Simulation summary

## cassiterite (tin dioxide), substitutional silver impurity at the tin site, total magnetization (μB): 1 for q = 0, 2 for q = -1
DD-r2SCAN results
remark: such barriers missed their lab check, and real ones can be far lower
height of the crossing point above the initial-state minimum in the configuration coordinate diagram, electron capture at q = 0: 0.40 eV
Marcus barrier for electron capture in charge state 0: 0.54 eV
non-radiative hole-capture barrier by Marcus theory, starting from charge state -1: 0.21 eV

## reaction SiI3N(C(CH3)(NCH3))(CH3)* → SiI2N(C(CH3)(NCH3))(CH3)* + I* on Ni/Si-terminated NiSi(010) (axes b < a < c)
harmonic transition-state theory on optB88-vdW//rev-vdW-DF2 results
remark: the same calculation in rev-vdW-DF2 missed its lab check on barriers; a lower, chelated state may have been missed
log10 of the forward rate constant in s⁻¹ at 200 °C: 10.9
log10 of the forward rate constant in s⁻¹ at 300 °C: 11.3
log10 of the forward rate constant in s⁻¹ at 400 °C: 11.6

## clean β-Si3N4(0001) surface, F atom (bonded to C; one of 3 alike) of intact adsorbed CF4, coverage = 0.67/nm2
PBEsol ΔSCF on r2SCAN+rVV10 geometries results
remark: its lab check passed, but had no case like this; the surface is metastable, as it has a lower form; at best metastable, as a reacted form is lower; less sure, as electrons probably drifted into a level that the hole pulls down
F 1s BE (vs. E_vac of the adsorbate-free surface, one-point calibration to experiment): 695.68 eV

## amorphous Ga-Zn-O with Ga:Zn = 1:2, O atom (bonded to 1 Ga and 3 Zn; to 4 Zn without the defect; 3.75 Å from the defect) at interstitial H (charge +1; as a hydroxyl; nearest metals Zn at 2.3 Å, Zn at 2.4 Å, Ga at 2.6 Å, Zn at 2.7 Å and Zn at 3.1 Å)
HSE06 on r2SCAN geometries results
remark: such values missed their lab check; a learned potential made the glass; includes a lasting rearrangement of the glass
¹⁷O quadrupolar coupling constant C_Q: -2.17 MHz

## uncoated NiAl(110) substrate, ordered monolayer of the carboxylic acid C13H23F3O2 (R-COOH → RCOO* + ½ H2, R = 12,12,12-trifluorododecyl), coverage 2.89 molecules nm⁻², 1 per surface cell
BEEF-vdW on rev-vdW-DF2 geometries results
remark: not checked against measurements
monolayer formation energy per molecule from the uncoated substrate and the vapor (negative values favorable): -2.31 eV
work function Φ of the uncoated substrate: 4.91 eV

## first transition state in the aqueous cleavage of the In-O bond of In(OH)2(H2O)-OSi(OH)3 (a cluster model of a silicate of In) by H2O2 (keeping its O-O bond), 3 further explicit waters, etchant at 1 mol/L, a path on which the metal first binds the new group; at this point: In-O forms
B3LYP-D4/C-PCM results
In–O_LG distance (LG: leaving group): 2.105 Å
magnitude of the imaginary frequency ν‡: 81 cm^-1
In-O distance (forming bond): 3.054 Å
angle θ between the incipient bond and the bond to the leaving group (LG): 69 deg

## Si in fcc Al (at the Σ3 (111)[1-10] coherent twin STGB), substituted for Al, areal solute concentration 2.89 atoms/nm²
PBEsol + Landauer transport results
remark: the same calculation in r2SCAN missed its lab check on pure metals' clean boundaries; the solute hardly binds there; the solute's site lies off the boundary plane; may not be converged
segregation-induced change in GB specific resistance: 0.063 fΩ m²
RA product: 0.195 fΩ m²
mean electron reflectivity: 22.3 %
ballistic Landauer conductance per unit area: 1.144 ×10¹⁵ S/m²

## Nb at an Ta site in a-Cu50Ta50, averaged over the different sites
RPBE on r2SCAN geometries results
remark: the same calculation in r2SCAN missed its lab check; a learned potential made the glass; only 2 sites gave a value; sites were chosen for an easy hop of the host's atom
Q − Q_self for the vacancy hop, with Ta as the self-diffusing atom (barrier difference less binding): -0.07 eV

## (110) surface of CuCl, reaction Cu* + Cl* + 2 CO(g) → Cu vacancy + CuCl(CO)2(g) at a top Cu atom (originally bonded to 3 Cl), A = 1.60 nm² per surface cell
RPBE//r2SCAN+rVV10 results
remark: not checked against measurements; the whole slab distorted, so it may not be the real surface
energy of the overall reaction per atom removed: -0.58 eV

## amorphous In-Ga-Zn-O (In:Ga:Zn = 1:2:1), Zn atom (bonded to 4 O; to 5 O without the defect; 2.98 Å from the defect) at interstitial H (charge -1; as a hydroxyl; nearest metals Ga at 2.3 Å, Ga at 2.3 Å, Zn at 2.8 Å, Zn at 3.0 Å and In at 3.0 Å)
LAK on r2SCAN geometries results
remark: such values missed their lab check; a learned potential made the glass; metals trap two of the electrons, and in HSE06 such forms are almost never as stable as charge +1; includes a lasting rearrangement of the glass
QCC C_Q for Zn-67: 16.9 MHz

## otherwise clean GaSb(110), reaction Ga(CH3)2* → GaCH3* + CH3* (decomposition of an adsorbed fragment; the group's CH3 moves to a surface Ga atom that is three or more bonds from its site, and its Ga atom bonds to a surface Sb atom that is two bonds from its site) at two bonded surface atoms (Ga-CH3 and Sb-Ga(CH3)2), 1.58 nm² cell
RPBE//r2SCAN+rVV10 results
remark: not checked against measurements
E_rxn: 0.60 eV
energy of reaction to the product, lowest-energy site found: 0.00 eV

## hexagonal Ti2AlN in P63/mmc, No. 194, F_i migration, 1 bar F2 atmosphere, fastest transport direction, lying in the (001) plane, ideal dilute solution assumed, compound formation excluded
r2SCAN+rVV10 + harmonic transition-state theory on rescaled r2SCAN geometries and vibrations results
remark: not checked against measurements; one saddle of the network is mostly a move of host atoms, with an assumed prefactor; beyond the dilute limit, so only a formal value
base-10 logarithm of the permeability in atoms per meter per second at 100 °C: 38.9
base-10 logarithm of the permeability in atoms per meter per second at 400 °C: 29.7
base-10 logarithm of the permeability in atoms per meter per second at 800 °C: 25.5

## WF6 adsorbed on Si-terminated tetragonal WSi2(112) precovered with 6.4 Cl per nm², 1.24 nm² cell
optB88-vdW//rev-vdW-DF2 results
remark: the same calculation in rev-vdW-DF2 missed its lab check on clean surfaces; the surface itself rearranges; the layer has a lower arrangement that the search missed; may include a further rebuilding of the surface
adsorption energy E_ads (negative = bound): -0.43 eV

## near-interface Si dangling-bond defect in Si2N2O/Si(001) (three Si neighbors) after substitution of N for the undercoordinated atom, in the silicon, 1.0 Å away from interface 2
HSE06 results
remark: one site in one model; one charge is only metastable; this method missed its lab check
ε(0/-1) − E_VBM, Si: 1.23 eV
ε(-1/-2) − E_VBM, Si: 1.48 eV

## amorphous In-Ga-O with In:Ga = 2:1, O atom (bonded to 2 In and 2 Ga; 2.22 Å from the defect) at an O vacancy holding two H (charge +2; as one H on metal and a hydroxyl; the missing O was bonded to 1 In and 2 Ga; nearest metals Ga at 1.8 Å, Ga at 2.0 Å, In at 2.6 Å, In at 3.3 Å and In at 3.3 Å)
HSE06 on r2SCAN geometries results
remark: such values missed their lab check; a learned potential made the glass; includes a lasting rearrangement of the glass
¹⁷O quadrupolar coupling constant C_Q: 1.63 MHz

## interstitial H in amorphous In-Ga-Zn oxide (In:Ga:Zn = 3:2:1), 174-atom sample no. 1
r2SCAN + transition-state theory results
remark: a learned potential made the glass; not checked against measurements
H/D diffusivity ratio, D_H/D_D, at 100 °C: 3.4

## gaseous Fe(CO)4(SMe2), name: tetracarbonyl(dimethyl sulfide)iron
binary-encounter-Bethe (BEB) theory on G0W0 levels//ωB97X-D3(BJ) results
remark: not checked against measurements
peak value of the total electron ionisation cross-section Q_ion: 25.9 Å²
electron energy at the ionization cross section maximum: 88 eV

## SiO2 on strain-relaxed Si0.25Ge0.75(001), O atom (bonded to 2 Si at 1.61 to 1.63 Å with an angle of 138°; 3.3 Å from the defect's centre; 1.4 Å into the amorphous SiO2 from the interface) at a Ge dangling bond (backed by two Si and one Ge) (charge 0; spin moment 1 μB; 0.9 Å into the Si0.25Ge0.75 from the interface) in a stack
HSE06 ΔSCF results
remark: atoms' shifts narrowly missed their lab check; one small model of the interface; the alloy is an ordered stand-in; the mean of any spin-split line
O 1s core-level shift with respect to the mean binding energy in the interior of a-SiO2 without the defect: -0.68 eV

## cubic BAs in F-43m, interstitial W, neutral, 1e20 defects/cm³
HSE06 (partly with r2SCAN force constants) + T-matrix and Boltzmann transport results
remark: the same calculation in r2SCAN missed its lab check; from a small supercell, whose images affect the defect strongly
lattice thermal conductivity at room temperature with a boundary scattering length of 20 nm: 13.2 W m-1 K-1
lattice thermal conductivity at room temperature with a boundary scattering length of 100 nm: 24.2 W m-1 K-1
lattice thermal conductivity at room temperature with a boundary scattering length of 1000 nm: 35.7 W m-1 K-1

## product complex of the gas-phase abstraction Ru(MeCp)2 + O → Ru(cyclo[C(CH2)CHCHCHCH])(MeCp) + OH, spin triplet
r2SCAN-D4//ωB97X-D3(BJ) results
remark: not checked against measurements
relative enthalpy at 298 K (vs. separated reactants): -158.6 kJ mol⁻¹

## aqueous MoO2(OH)-OMoO2OH + OH⁻ reaction (Mo–O cleavage, MoO3 cluster model), 1 M etchant, +6 explicit H2O, hydrolytic cleavage
ωB97M-V/SMD//B3LYP-D4 results
remark: this method missed its lab check; the metal has fewer neighbors than in many solids, so may react far more easily than its film; the metal may hold too few waters; ωB97M-V's barriers on metals are below measured ones; forms with a further bridge, which can be much lower, were left out
activation free energy at 25 °C (largest rise from the reactants or any earlier minimum): 41.3 kJ mol⁻¹
log10 of the pseudo-first-order Eyring rate constant per bond in s⁻¹ at 25 °C and 1 mol/L etchant: 5.6

## β-Ga2O3 in C2/m, S on O's site next to a vacancy of Ga, charge -3, on the Ga site with 4 O at 1.84 to 1.87 Å, the Ga site with 4 O at 1.84 to 1.87 Å, the Ga site with 4 O at 1.84 to 1.87 Å and the O site with 3 Ga at 1.84 to 1.94 Å
r2SCAN results
remark: such values missed their lab check
initial-state O 1s core-level binding-energy shift relative to the perfect crystal (single atom 3.9 Å from the defect center, lower value of the 2 inequivalent sites at that distance): -1.45 eV
initial-state ΔE_B(O 1s) w.r.t. perfect crystal (one atom at r = 3.9 Å from defect center, higher-valued of 2 site types at this r): -1.38 eV
initial-state ΔBE(O 1s) vs. defect-free crystal (single atom at r = 5.5 Å from defect center): -2.09 eV

## Si(110):H (1 H per top Si), etch step (*Si)(*SiH)2SiI + HI(g) → (*Si)(*SiH)SiI2 + *SiH2 (HI breaking the Si-Si chain bond), 1.25 nm² slab model
r2SCAN+rVV10 results
remark: its k-points omit Γ, so the gap may be too wide
vacuum-aligned HOMO level of the starting slab: -5.46 eV
lowest unoccupied level of the slab relative to the vacuum level before reaction: -3.39 eV

## GaP (F-43m) at 6.25% C occupancy of the P site (1.5×10²¹ C atoms per cm³), periodic charge-neutral doping, pristine r2SCAN lattice constants, SOC not included
HSE06 on r2SCAN geometries results
remark: not checked against measurements
hole–dopant coupling strength (RMS matrix element × cell volume, Δk = 0.81 Å⁻¹, 0.29 eV from the VBM): 13 eV Å³

## gaseous AsHBr2, name: dibromoarsine
G0W0@ωB97X-D3(BJ)//ωB97X-D3(BJ) results
remark: not checked against measurements
binding energy of the occupied level numbered 8 from the HOMO, degenerate sets counted once: 24.2 eV
binding energy of the occupied level numbered 9 from the HOMO, degenerate sets counted once: 25.2 eV

## GaN (0001) slab carrying 0.75 Cl per top Ga, reaction Ga(NH2)* + Cl* + NH3(g) → Ga(NH2)2* + HCl(g) at a top Ga atom (originally bonded to 3 N and 2 Cl), A = 1.05 nm² per surface cell
rev-vdW-DF2//r2SCAN+rVV10 results
remark: not checked against measurements; a state may be metastable; the polar slab has an unscreened field
reaction energy of ligand uptake: 0.64 eV

## bcc niobium, substitutional iron atom
PBEsol results
remark: this method missed its lab check
isotropic elastic dipole (positive for lattice expansion): -9.2 eV

## HfO2/SiO2/Si0.75Ge0.25(001) (channel strained to Si), Si dangling bond (backed by one Ge, one O and one Si) with added S (charge +1; at the Si0.75Ge0.25/SiO2 interface at the channel's upper face; nearest its centre are S at 1.0 Å, Si at 1.0 Å and O at 2.3 Å) in a stack
PBEsol on HSE06 geometries results
remark: atoms' shifts narrowly missed their lab check; one small model of the interface; the alloy is an ordered stand-in; the defect has rebonded away from its first site
initial-state O 1s binding energy shift due to the defect, for a single atom 3.9 Å from the defect centre: 0.12 eV
initial-state Si 2p binding energy shift due to the defect, for a single atom 4.0 Å from the defect centre: 0.07 eV
initial-state Si 2p binding energy shift due to the defect, for a single atom 4.1 Å from the defect centre: 0.13 eV
initial-state O 1s binding energy shift due to the defect, for a single atom 4.1 Å from the defect centre: 0.54 eV
initial-state Si 2p binding energy shift due to the defect, for a single atom 4.3 Å from the defect centre: 0.06 eV

## diamond-cubic germanium, substitutional aluminum atom neighboring lithium in an interstitial position, at the measured lattice, charge 0, C3v symmetry, local vibrational mode: the highest of 4, shared by the defect's Al and Li
r2SCAN results
fraction of the mode's kinetic energy localized on the defect's Al atom: 0.66
fraction of the mode's kinetic energy localized on the defect's Li atom: 0.24
fractional contribution to the mode kinetic energy from a Ge neighbour 2.40 Å away from the Al of the defect: 0.07
angle of the mode eigenvector to a ⟨111⟩ axis at the defect's aluminum atom: 0 deg

## metathesis reaction MoF6 + Ga(CH3)3 → Mo(CH3)F5 + Ga(CH3)2F in the gas phase
transition-state theory with Eckart tunneling on ωB97M-V//ωB97X-D3(BJ) (ωB97X-V for some structures) results
remark: not checked against measurements
high-pressure-limit log₁₀(reaction efficiency per collision) at 100 °C: -10.7
high-pressure-limit log₁₀(reaction efficiency per collision) at 200 °C: -9.6
high-pressure-limit log₁₀(reaction efficiency per collision) at 300 °C: -8.9
high-pressure-limit log₁₀(reaction efficiency per collision) at 400 °C: -8.3

## P substituting for Si near the interface between HfO2 and Si(001), at a depth of 0.4 Å in Si, measured from interface 1 between its upper (001) face and HfO2
TASK results
remark: one site in one model; one charge is only metastable; includes a wider rearrangement of the stack; the same calculation in HSE06 missed its lab check
ε(+1/0) − E_VBM, Si: 1.36 eV

## interstitial O atom in the vicinity of the a-HfO2/a-Al2O3 interface, in a-HfO2 1.8 Å from interface 1, nearest neighbours 2 Al + 1 O when q = +2, 4 Al when q = -2, E_F set at the a-HfO2 valence-band edge, reference O2 molecules
HSE06 results
remark: one site in one model; the defect moves or rebonds away from this site; not checked against measurements
formation energy of the 0 charge state: 0.90 eV